First-principles data

| Crystal | Symmetry | Case | Theory | Remark | Result |
|---|---|---|---|---|---|
| layered hexagonal phase of GaN with an erbium cation fraction of 33.3%, constrained to stay flat | - | stress-free, Ga32Er16N48 SQS supercell, one configuration | LDA | not checked against measurements | a-axis lattice constant 3.500 Å; c lattice parameter 4.688 Å |
| EtCOOH adsorbed on hydroxylated monoclinic HfO2(-111), with 2.3 terminal OH and 2.3 bridging OH per nm² | - | molecularly adsorbed at 0.76 per nm² | RPBE-D3//r²SCAN+rVV10 | not checked against measurements; at best metastable, as a reacted form is lower in r2SCAN+rVV10 | adsorption energy E_ads (negative = exothermic) -1.32 eV |
| NiAl | Pm-3m | dissolved Rh, rich limits set by the pure elements or spontaneous vacancies, ignoring other compounds | PBEsol on r²SCAN geometries | the same calculation in r2SCAN missed its lab check; this route is in doubt | activation energy for Al-vacancy-mediated diffusion at equilibrium under Ni-rich conditions, referenced to the most stable site 3.27 eV; activation energy for Al-vacancy-mediated diffusion at equilibrium under Al-rich conditions, referenced to the most stable site 6.63 eV |
| an adatom of Se on free-standing monolayer SnSe (puckered) | - | - | HSE06 | the carrier is lower when delocalised; one charge is never the lowest in HSE06 (negative U); such values missed their lab check | ε(+2/+1) − E_v 0.04 eV; E_c − ε(+2/+1) 1.56 eV; position of the +2/+1 defect transition level relative to E_vac -4.73 eV; ε(+1/0) − E_v -0.18 eV; E_c − ε(+1/0) 1.78 eV; position of the +1/0 defect transition level relative to E_vac -4.95 eV |
| hydroxylated α-Al2O3(0001), with 15.3 bridging OH per nm² | - | C atom (in C10H14IrO4; bonded to H and 2 C; C-C 1.39 to 1.42 Å) of the adsorbed product of the step O-H* + Ir(acac)3 → O-Ir(acac)2* + Hacac, coverage 0.73 per nm² | r²SCAN on r²SCAN+rVV10 geometries | the product may have lower forms | Bader charge on C in the ground state 0.01 e; Bader atomic charge q(C) in the core-hole final state, hole charge counted -1.25 e; increase in the adsorbate's Bader electron population with the core hole (an overestimate of the charge transfer) 0.17 |
| interstitial Cs solute atom in hydrogen-containing amorphous silicon nitride (SiN:H, 20% H) | - | charge state +1, averaged over cells | DD-PBE0 on r²SCAN geometries | not checked against measurements; the glass is a bond-switching model; the guest binds to a flaw of the glass in some cells | overall barrier to travel 10 Å from the most stable position 4.92 eV |
| isolated neutral Be–Ir diatomic system | - | lowest electronic state found, relative to the separated-atom limit | scalar-relativistic ωB97M-V | not checked against measurements; lacks spin-orbit coupling, which matters here | interaction energy at a separation of 1.3 Å 6.421 eV; interaction energy at a separation of 1.4 Å 2.609 eV; interaction energy at a separation of 1.5 Å 0.225 eV; interaction energy at a separation of 1.6 Å -1.210 eV |
| adsorbed SiH3I on Si-terminated Mo3Si(110) | - | - | detailed balance with unit sticking on RPBE//rev-vdW-DF2 | the same calculation in rev-vdW-DF2 missed its lab check on binding energies; some starts fell apart, so it may be short-lived | log10(k_des/s⁻¹) at 200 °C 7.4; log10(k_des/s⁻¹) at 300 °C 9.0; log10(k_des/s⁻¹) at 400 °C 10.2 |